DFT results

At the HSE06 level, a neutral Ta-on-W antisite (Ta_{W}) in Ta2WCN2 (space group P3m1) (pure-element reservoirs, 24-atom supercell) (remark: doubtful: it includes the strain energy of another functional's geometry) shows an E_form of -0.98 eV.